DFT results

rev-vdW-DF2 run on IrF adsorbed on Ir(211) precovered with 5.5 H per nm², 1.09 nm² cell (remark: this method missed its lab check on clean surfaces) finished: formation energy with Ir(s), HF(g) and H₂(g) as reference states = 0.35 eV, change in adsorption energy relative to the clean surface (positive = weaker binding) = 0.59 eV
scalar-relativistic r2SCAN run on two-atom system of uncharged Te and Cs in free space, lowest state found, referenced to the free atoms (remark: not checked against measurements) finished: interaction potential at an internuclear distance of 2.4 Å = 0.497 eV, interaction potential at an internuclear distance of 2.6 Å = -1.064 eV, interaction potential at an internuclear distance of 2.8 Å = -1.853 eV
DFT-HSE06 run on monoclinic zirconium(IV) oxide, copper at the zirconium position, charge -2, spin 1/2, about C1 symmetry, nucleus: Zr with 7 O at 1.99 to 2.29 Å, 3.75 Å from the atom with the most spin finished: local spin population from Voronoi analysis = 0.005 electrons, atomic s spin population ρs (PAW sphere) = 0.001 electrons, d-orbital spin population in the atom's PAW sphere = 0.005 electrons
DFT-HSE06 run on PtSbSe [P2₁3], geometry optimized at the r²SCAN level finished: resistivity–mean free path product, constant-λ approximation = 22.5 ×10⁻¹⁶ Ω m²
RPBE//rev-vdW-DF2 run on the reaction RhCl(PF3)2* → Rh(PF3)2* + Cl* on Rh(111) precovered with 6.4 Cl per nm², 1.57 nm² cell (remark: any barrier to entering the layer is left out) finished: Ea,app (from the gas-phase reactant) = 0.58 eV
ωB97M-V/SMD//B3LYP-D4 run on the first intermediate in the aqueous cleavage of the Si-O bond of Si(OSiH3)F2-OSiH3 (a cluster model of SiO2) by HF, 4 further explicit waters, etchant at 1 mol/L, associative path; at this point: adduct finished: Wiberg bond order between the central Si and the leaving O = 0.66, q_IAO(central Si) = 1.99 e, IAO charge on the leaving O = -1.00 e
transition-state theory on ωB97M-V//r2SCAN+rVV10 run on amorphous Al2O3 with 7.2 OH per nm², bis(ethylcyclopentadienyl)ruthenium adsorbed on a full inhibitor layer of (dimethylamino)trimethylsilane (bound by SiMe3(NMe2) + H* → SiC3H9* + C2H7N; 2.7 per nm²), less one molecule per cell,, 1.11 nm² cell, gas at 10 Pa (remark: not checked against measurements; one patch of a glass that a learned potential made; the slab has a lower form; with estimated vibrations) finished: log10 of the fractional coverage of physisorbed or chemisorbed intact molecules in equilibrium with the gas at 250 °C, not counting reactions = -4.9
LAK on r2SCAN geometries run on InGaZnO₄ in the amorphous phase, In atom (neighbours O at 2.02, 2.02, 2.10 and 2.21 Å; H at 2.12 Å; nearest metal Zn at 2.93 Å; 2.12 Å from the defect) at an O vacancy holding two H (charge +1; as two H on metals; the missing O was bonded to 2 In, 1 Ga and 1 Zn; nearest metals In at 2.1 Å, Zn at 2.2 Å, Ga at 2.3 Å, In at 2.7 Å and Zn at 3.1 Å) (remark: a learned potential made the glass; the structure isn't a minimum in HSE06; this form is never the stable one in HSE06) finished: s contribution to the local spin moment in the PAW sphere = -0.005 electrons, α minus β p-electron population in the atom's PAW sphere = -0.003 electrons, d-orbital spin population in the atom's PAW sphere = 0.006 electrons